DFT results

We ran r2SCAN shifted to the HSE06 gap on Rb₅GdCr₄O₁₆ (space group P2/m) and found that its refractive index at 589 nm (at 49° from a) is 1.97, its refractive index at 589 nm (along b) is 1.98 and its refractive index at 589 nm (at 29° from c) is 2.01. We ran r2SCAN shifted to the HSE06 gap on Ba₄HfO₆ (space group R-3c) and found that its refractive index at 589 nm (across c) is 1.99 and its refractive index at 589 nm (along c) is 2.02. When Na₂Mn₂TiS₆ (space group C2/m) is calculated with r2SCAN shifted to the HSE06 gap, the refractive index at 589 nm (at 25° from a) is 2.40, the refractive index at 589 nm (at 43° from c) is 2.85 and the refractive index at 589 nm (at 12° from b) is 3.72. We ran r2SCAN shifted to the HSE06 gap + SOC on BaPb₅S₆ (space group C2/m) and found that its refractive index at 589 nm (at 49° from a) is 4.14, its refractive index at 589 nm (at 30° from c) is 4.25 and its refractive index at 589 nm (along b) is 4.36. When BiAlO₃ (space group C2/c) is calculated with r2SCAN shifted to the HSE06 gap + SOC, the refractive index at 589 nm (along b) is 2.47, the refractive index at 589 nm (at 5° from c) is 2.53 and the refractive index at 589 nm (nearly perpendicular to the bc plane) is 2.54. When K3AgF4 (space group I4/mmm) is calculated with r2SCAN shifted to the HSE06 gap, the refractive index at 589 nm (across c) is 1.50 and the refractive index at 589 nm (along c) is 1.49. When C5H5CdIN6O (space group P21/c) is calculated with r2SCAN+rVV10 shifted to the HSE06 gap, the refractive index at 589 nm (along b) is 1.72, the refractive index at 589 nm (at 26° from a) is 1.75 and the refractive index at 589 nm (at 49° from c) is 2.00. When Na3LaEr2S6 (space group C2/m) is calculated with r2SCAN shifted to the HSE06 gap, the refractive index at 589 nm (perpendicular to the ab plane) is 2.21, the refractive index at 589 nm (along a) is 2.35 and the refractive index at 589 nm (along b) is 2.36. We ran r2SCAN+rVV10 shifted to the HSE06 gap on KCrAs₂OSe₆ (space group C2) and found that its refractive index at 589 nm (at 42° from a) is 2.83, its refractive index at 589 nm (at 32° from c) is 3.15 and its refractive index at 589 nm (along b) is 3.29. When P₄O₆S (space group P2₁/c) is calculated with r2SCAN+rVV10 shifted to the HSE06 gap, the refractive index at 589 nm (along b) is 1.81, the refractive index at 589 nm (nearly perpendicular to the ab plane) is 1.82 and the refractive index at 589 nm (at 6° from a) is 1.97. When CsCd(SCN)₃ (space group P2₁/c) is calculated with r2SCAN shifted to the HSE06 gap, the refractive index at 589 nm (along b) is 1.77, the refractive index at 589 nm (perpendicular to the ab plane) is 1.88 and the refractive index at 589 nm (along a) is 2.07. We ran r2SCAN shifted to the HSE06 gap on Ag₂Cr₂O₇ (space group P-1) and found that its refractive index at 589 nm (at 42° from a) is 2.53, its refractive index at 589 nm (at 3° from c) is 2.83 and its refractive index at 589 nm (at 33° from b) is 3.12. We ran r2SCAN+U+rVV10 shifted to the HSE06 gap on ordered Cs₁.₅Li₀.₅CoBr₄ (space group P-3m1) and found that its refractive index at 589 nm (across c) is 1.76 and its refractive index at 589 nm (along c) is 1.79. When Li2AgPdF6 (space group P1) is calculated with r2SCAN shifted to the HSE06 gap, the refractive index at 589 nm (nearly perpendicular to the bc plane) is 2.00, the refractive index at 589 nm (at 42° from b) is 2.14 and the refractive index at 589 nm (at 42° from c) is 2.36. We ran r2SCAN shifted to the HSE06 gap on perovskite SrHfS₃ (space group Pnma) and found that its refractive index at 589 nm (along a) is 2.68, its refractive index at 589 nm (along b) is 2.89 and its refractive index at 589 nm (along c) is 2.70. We ran r2SCAN+rVV10 shifted to the HSE06 gap on CsLuZnS₃ (space group Cmcm) and found that its refractive index at 589 nm (along a) is 2.28, its refractive index at 589 nm (along b) is 2.18 and its refractive index at 589 nm (along c) is 2.30. When Tl₂Ba₃UO₉ (space group P-3m1) is calculated with r2SCAN shifted to the HSE06 gap, the refractive index at 589 nm (across c) is 2.32 and the refractive index at 589 nm (along c) is 2.26. When NaHf2N3 (space group Cmcm) is calculated with r2SCAN shifted to the HSE06 gap, the refractive index at 589 nm (along a) is 2.56, the refractive index at 589 nm (along b) is 2.44 and the refractive index at 589 nm (along c) is 2.81. When BiInV2O8 (space group P-3m1) is calculated with r2SCAN shifted to the HSE06 gap + SOC, the refractive index at 589 nm (across c) is 2.14 and the refractive index at 589 nm (along c) is 2.23. When KLi₂AsO₄ (space group I-42m) is calculated with r2SCAN shifted to the HSE06 gap, the refractive index at 589 nm (across c) is 1.65 and the refractive index at 589 nm (along c) is 1.66. When C₁₃H₁₃F₂IN₂ (space group P-1) is calculated with r2SCAN+rVV10 shifted to the HSE06 gap, the refractive index at 589 nm (at 32° from b) is 1.65, the refractive index at 589 nm (at 54° from c) is 1.79 and the refractive index at 589 nm (at 29° from a) is 2.08. When CuZn2SbSe4 (space group I-42m) is calculated with r2SCAN+rVV10 shifted to the HSE06 gap, the refractive index at 589 nm (across c) is 3.37 and the refractive index at 589 nm (along c) is 3.21. When UGeMoO6 (space group P42nm) is calculated with r2SCAN+U shifted to the HSE06 gap, the refractive index at 589 nm (across c) is 2.37 and the refractive index at 589 nm (along c) is 2.55. We ran r2SCAN shifted to the HSE06 gap on YP₃O₉ (space group C222₁) and found that its refractive index at 589 nm (along a) is 1.65, its refractive index at 589 nm (along b) is 1.64 and its refractive index at 589 nm (along c) is 1.61. We ran r2SCAN shifted to the HSE06 gap on CsC₂O₂ (space group C2/m) and found that its refractive index at 589 nm (at 43° from c) is 1.49, its refractive index at 589 nm (at 41° from a) is 1.88 and its refractive index at 589 nm (along b) is 1.88. When Ruddlesden-Popper BaLa₂Fe₂O₇ is calculated with r2SCAN+U shifted to the HSE06 gap, the refractive index at 589 nm (across c) is 2.24 and the refractive index at 589 nm (along c) is 2.27. When Cu₂Au₂Se₇ (space group P-1) is calculated with r2SCAN+rVV10 shifted to the HSE06 gap, the refractive index at 589 nm (at 55° from a) is 3.04, the refractive index at 589 nm (at 28° from b) is 2.75 and the refractive index at 589 nm (at 26° from c) is 4.35. When TmHBrCl (space group P63mc) is calculated with r2SCAN+rVV10 shifted to the HSE06 gap, the refractive index at 589 nm (across c) is 2.11 and the refractive index at 589 nm (along c) is 2.01. We ran r2SCAN+U shifted to the HSE06 gap on Na₃NiIn₂O₆ (space group C2/m) and found that its refractive index at 589 nm (nearly perpendicular to the ab plane) is 1.99, its refractive index at 589 nm (at 6° from b) is 2.16 and its refractive index at 589 nm (at 11° from a) is 2.43. When KCoNpCl₆ (space group P312) is calculated with r2SCAN+U+rVV10 shifted to the HSE06 gap, the refractive index at 589 nm (across c) is 1.77 and the refractive index at 589 nm (along c) is 1.69. We ran r2SCAN+U shifted to the HSE06 gap on NaFeV2O7 (space group C2) and found that its refractive index at 589 nm (at 16° from a) is 2.14, its refractive index at 589 nm (along b) is 2.20 and its refractive index at 589 nm (at 29° from c) is 2.26. When C₈HN₄O₂Rb (space group P2₁/c) is calculated with r2SCAN+rVV10 shifted to the HSE06 gap, the refractive index at 589 nm (at 34° from a) is 1.53, the refractive index at 589 nm (along b) is 2.14 and the refractive index at 589 nm (at 28° from c) is 2.80.